First-principles data

1. tetragonal InAg₂BS₄ in I4̄, No. 82: r2SCAN incompressibility 74 GPa
2. orthorhombic ZrCoH₃ (zirconium cobalt hydride) in Cmcm, No. 63: r2SCAN incompressibility 149 GPa
3. tetragonal Nb₄O₅ in P4₂/nmc, No. 137: PBEsol incompressibility 248 GPa
4. monoclinic GaAg₆Mg₃ in P2₁/m, No. 11: r2SCAN incompressibility 80 GPa
5. Ti4CO in Imma: r2SCAN incompressibility 169 GPa
6. Zr4NbZn3 in P4/mmm: r2SCAN incompressibility 112 GPa
7. monoclinic ReW₃Ta₆ in P2₁/m, No. 11: r2SCAN incompressibility 253 GPa
8. triclinic SnIn₅Sb₃Te in P1, No. 1: r²SCAN+rVV10 incompressibility 43 GPa
9. YScSe3 in Cmcm: r²SCAN+rVV10 incompressibility 78 GPa
10. WFeB in Pnma: r2SCAN incompressibility 287 GPa
11. monoclinic Li₄Ni₃MnP₄O₁₆ in Pm, No. 6: r²SCAN+U incompressibility 105 GPa
12. cubic Cu₃Gd₃Sb₄ in I4̄3d, No. 220: r2SCAN incompressibility 80 GPa
13. tetragonal In₄SbS₃ in I4/mmm, No. 139: r²SCAN+rVV10 incompressibility 67 GPa
14. rhombohedral AlFeO₃ in R3̄, No. 148: r2SCAN incompressibility 230 GPa
15. orthorhombic NiTaGe in Pnma, No. 62: r²SCAN+rVV10 incompressibility 224 GPa
16. ScZrSn in P4/nmm: r2SCAN incompressibility 84 GPa